Simulation summary

- MnGaSi (I4/mmm), +1% isotropic strain within the (001) plane: HISS DOS within ~0.2 eV of E<sub>F</sub> 0.164 states/eV per atom, total energy per atom referenced to zero strain 2.994 meV per atom, mean in-plane stress (negative in compression) 3.667 GPa
- NiZnSi (Pmmm): LDA DOS within ~0.2 eV of E<sub>F</sub> 0.410 states/eV per atom, Fermi velocity averaged over the Fermi surface 6.588 10⁵ m/s
- IrPtGeSi (Pmn2<sub>1</sub>): BEEF-vdW DOS within ~0.2 eV of E<sub>F</sub> 0.162 states/eV per atom
- YNiAuZn (R3m): LDA DOS within ~0.2 eV of E<sub>F</sub> 0.563 states/eV per atom, Fermi velocity averaged over the Fermi surface 5.274 10⁵ m/s
- LaMo<sub>2</sub>Si<sub>2</sub>C (P4/mmm), uniaxial strain ∥ [110]: +2.4%: PBEsol DOS within ~0.2 eV of E<sub>F</sub> 0.463 states/eV per atom, total energy per atom referenced to zero strain 7.129 meV per atom, uniaxial normal stress (compression negative) 5.819 GPa
- Sr<sub>2</sub>Ir<sub>2</sub>AlSi (P4mm), -1.5% isotropic strain within the (001) plane: vdW-DF-cx DOS within ~0.2 eV of E<sub>F</sub> 0.505 states/eV per atom, total energy per atom referenced to zero strain 6.210 meV per atom, mean in-plane stress (negative in compression) -2.852 GPa
- Sn<sub>3</sub>SiGe<sub>4</sub> (Cm), uniaxial strain ∥ [001]: -1.5%: r2SCAN+SOC DOS within ~0.2 eV of E<sub>F</sub> 0.063 states/eV per atom
- PbSi<sub>3</sub>CGe<sub>3</sub> (R3m): HSE06 DOS within ~0.2 eV of E<sub>F</sub> 0.026 states/eV per atom
- Sr<sub>4</sub>ZnIn (P4/mmm), uniaxial strain ∥ [001]: +1.2%: PBEsol DOS within ~0.2 eV of E<sub>F</sub> 0.774 states/eV per atom, total energy per atom referenced to zero strain 0.460 meV per atom, uniaxial normal stress (compression negative) 0.274 GPa
- TaZr2S5Se (P3m1), on the lattice of TaMo2S5Se: rVV10 DOS within ~0.2 eV of E<sub>F</sub> 0.568 states/eV per atom
- TaPt<sub>6</sub>Sn (P4/mmm): r2SCAN+rVV10 DOS within ~0.2 eV of E<sub>F</sub> 0.480 states/eV per atom
- SrPt<sub>2</sub>Hg<sub>3</sub> (P6/mmm): r2SCAN DOS within ~0.2 eV of E<sub>F</sub> 0.381 states/eV per atom, polycrystalline shear modulus in the Voigt-Reuss-Hill approximation 23.46 GPa, aggregate Young's modulus Y (VRH) 64.63 GPa, stiffness matrix element C11 97.74 GPa, stiffness matrix element C12 65.93 GPa, stiffness matrix element C13 85.83 GPa
- C54 TiGe2 (Fddd), -1.5% uniaxial strain along [001]: HSE03 DOS within ~0.2 eV of E<sub>F</sub> 0.280 states/eV per atom, total energy per atom referenced to zero strain 2.766 meV per atom, uniaxial normal stress (compression negative) -4.259 GPa
- Ir<sub>2</sub>ZnAl (Fm-3m): HSEsol DOS within ~0.2 eV of E<sub>F</sub> 0.177 states/eV per atom, Fermi velocity averaged over the Fermi surface 13.36 10⁵ m/s
- TiIrAuCu (Pmmm), with the lattice vectors of TiIrRhCu: HSE06 DOS within ~0.2 eV of E<sub>F</sub> 0.457 states/eV per atom, Fermi velocity averaged over the Fermi surface 4.416 10⁵ m/s
- Cu<sub>3</sub>AgIn (Cm), external pressure of 20 GPa: vdW-DF3-opt1 DOS within ~0.2 eV of E<sub>F</sub> 0.259 states/eV per atom
- WNbC2 (Pmm2): LDA (VWN) DOS within ~0.2 eV of E<sub>F</sub> 0.629 states/eV per atom, Fermi velocity averaged over the Fermi surface 3.600 10⁵ m/s
- CoGe (Pnma), -3% isotropic strain within the (010) plane: r2SCAN DOS within ~0.2 eV of E<sub>F</sub> 0.774 states/eV per atom, total energy per atom referenced to zero strain 10.30 meV per atom, mean in-plane stress (negative in compression) -3.106 GPa
- Sc<sub>2</sub>HfInC (P4/mmm), uniaxial strain ∥ [110]: +1%: r2SCAN DOS within ~0.2 eV of E<sub>F</sub> 0.394 states/eV per atom, total energy per atom referenced to zero strain 1.209 meV per atom, uniaxial normal stress (compression negative) 2.068 GPa
- HfCu<sub>4</sub>Au (F-43m): BLYP DOS within ~0.2 eV of E<sub>F</sub> 0.515 states/eV per atom
- ZrNi<sub>2</sub>P<sub>2</sub> (I4/mmm), -1% isotropic strain within the (100) plane: r2SCAN DOS within ~0.2 eV of E<sub>F</sub> 0.305 states/eV per atom, total energy per atom referenced to zero strain 2.784 meV per atom, mean in-plane stress (negative in compression) -3.668 GPa
- Pd4InGaAl4 (C2/m): HISS DOS within ~0.2 eV of E<sub>F</sub> 0.205 states/eV per atom
- LaNi (Cmcm): vdW-DF-cx DOS within ~0.2 eV of E<sub>F</sub> 0.827 states/eV per atom, Fermi velocity averaged over the Fermi surface 4.084 10⁵ m/s
- Hf<sub>3</sub>ZrSn<sub>2</sub> (P-4m2): HSE06 DOS within ~0.2 eV of E<sub>F</sub> 0.559 states/eV per atom